Crystal, Case, Method, Remark, Result
gas-phase dissociative electron attachment e⁻ + Mo(NtBu)2(NH2) → Mo(NtBu)(NH2) + NtBu⁻, -, PBE0-D3(BJ)//ωB97X-D3(BJ), not checked against measurements, 0 K thermochemical threshold energy 4.38 eV
amorphous Ga2O3, "Ga atom (neighbours O at 1.87, 1.89, 2.01 and 2.04 Å; H at 1.65 Å; nearest metal Ga at 2.79 Å; 1.65 Å from the defect) at an O vacancy holding one H (charge +1; as H on metal; the missing O was bonded to 3 Ga; nearest metals Ga at 1.8 Å, Ga at 2.0 Å, Ga at 2.9 Å, Ga at 3.0 Å and Ga at 3.4 Å)", LAK on r²SCAN geometries, such values missed their lab check; a learned potential made the glass, nuclear quadrupole coupling constant C_Q of ⁷¹Ga -24.5 MHz; asymmetry parameter η of the electric field gradient tensor 0.28
(0001)-oriented 4H-SiC whose topmost Si atoms each carry one OH, "etch step (*C)3Si(OH) + HCl(g) → (*C)3SiCl + H2O(g) (HCl replacing OH), computational cell spanning 0.98 nm² in the surface plane", HSE06-D3(BJ)//r²SCAN+rVV10, r2SCAN+rVV10 missed its lab check on barriers; on the hexagonally stacked one of this polytype's two terraces; the saddle may be that of another motion, intrinsic activation barrier (referenced to the adsorbed reactants) 2.67 eV; relative TS energy (separated reactants = 0) 2.34 eV; backward barrier from the surface-bound products 2.49 eV
the aqueous equilibrium [SbF4(OH)2]⁻ + HF ⇌ [SbF5(OH)]⁻ + H2O, -, ωB97M-V/SMD//B3LYP-D4 with 12 explicit outer waters, "not checked against measurements, and ωB97M-V/SMD's mean absolute error on binding constants is 1.8 log units", log K at 25 °C -0.8; standard reaction Gibbs energy at 25 °C 4.5 kJ mol⁻¹
P in place of one Ir atom 2.3 Å below the Al/Ir-terminated IrAl(110) surface, P relaxes off the site, rev-vdW-DF2, this method missed its lab check on pure metals, "energy change on replacing one iridium atom with phosphorus drawn from gaseous PH3 less 3/2 H2, the removed atom going to solid iridium 1.90 eV; segregation energy E_seg with respect to the same type of site at a depth of 4.4 Å (negative if this site is favoured) -0.98 eV"
unsupported (011) nanosheet comprising 8 cationic layers of orthorhombic Pca21-ZrO2, "Ps along c, 1 × (NH2⁻ on the + face, H⁺ on the − face) adsorbed per cell of area 38 Å²", PBEsol on r²SCAN+rVV10 geometries, not checked against measurements; sensitive to the arrangement of H, vacuum level (VL) offset of the +P face with respect to the −P face 0.71 eV
the gas-phase dissociation BaH2 → BaH + H, -, B2GP-PLYP-D3(BJ)//ωB97X-D3(BJ), not checked against measurements, bond dissociation energy at 0 K 2.27 eV
thermal atomic layer deposition of TiAl on the Al-terminated (110) surface of γ-TiAl by sequential exposure to TiF4 and Al(CH3)3, "doses: 10 Pa for 2 s then 100 Pa for 10 s, with 5 s purges", a mean-field microkinetic model on rev-vdW-DF2 (worse than guessing on published processes), "this model missed its lab check; saturation is unsure, as dense layers rebuild the surface; no growth of TiAl, with solid TiC favoured; that may be false, as this functional puts deposition too far uphill; not yet steady; the outcome rests on a by-product's vapour pressure, which is very unsure", net growth per cycle (GPC) of Al at 300 °C 0.032 atoms/nm²; net growth per cycle (GPC) of Ti at 300 °C 0.00 atoms/nm²